Be3HgS4 (beryllium mercury sulfide) (P-43m, No. 215) by DFT-PBEsol -> volume 16.6 Å³/atom
HfAl2F8 (hafnium aluminum fluoride) (C2/m, No. 12) by DFT (LDA) -> calculated smallest direct gap 2.656 eV
intermetallic Ti2NbMo5 (I4/mmm, No. 139) by DFT (r2SCAN) -> volume 15.9 Å³/atom
intermetallic ZnBi2 (P6/mmm, No. 191) by PBEsol+SOC (remark: doubtful) -> mean Fermi velocity 7.606 10⁵ m/s